Calculated properties

crystal	space group	system	functional	net spin moment [Bohr magnetons per atom]
monoclinic YFeF₆	C2/m	atomically thin sheet, 1L nanosheet	r2SCAN+rVV10	0.62
La₂Rh₂Bi	-	slab model of the (100) surface, ≈8-Å-thick layer with the outermost La substituted by Pr, indices in the ordered crystal's lattice basis	PBEsol	0.41
Ti3PdPt2In3	P-6	-	r2SCAN	0.22
tetragonal Fe₂PtPdNi₂	P4/mmm	(101) surface, 7.7 Å slab	r2SCAN	1.43
orthorhombic MnPt₄Zn₃	Pmmm	-	r2SCAN+rVV10	0.57
Fe4CoSi	P4/mmm	-	LDA	1.75
TiCoNiCu	P4mm	(110) surface, 6.3 Å film	mBEEF	0.21
FeRh3Al2	P4/mmm	(101) surface, 11.2 Å film	PBEsol	0.71